amorphous InGaZnO4 of low density (5.24 g/cm³), O atom (bonded to 2 Ga and 1 Zn; 2.50 Å from the defect) at interstitial H (charge -1; as H on metal; nearest metals Ga at 1.6 Å, Zn at 1.8 Å, Ga at 3.0 Å, Zn at 3.2 Å and Ga at 3.3 Å) by HSE06 on r²SCAN geometries (remark: such values missed their lab check; a learned potential made the glass; usually not the lowest form at this charge) -> ¹⁷O quadrupole coupling constant (C_Q) 4.74 MHz
gas-phase MoO₂I₂···AlCl₃ adduct formed prior to ligand exchange to MoO₂ClI and AlCl₂I, singlet state by ωB97X-D3(BJ) -> r_Al–I (bond formed during the reaction) 4.42 Å, MBO of the Al–I bond that forms in the reaction 0.00